DFT results

Calculations on RbCdClBr2 [P21/m] with GGA-PBEsol yield a Debye temperature from elastic constants of 140.3 K.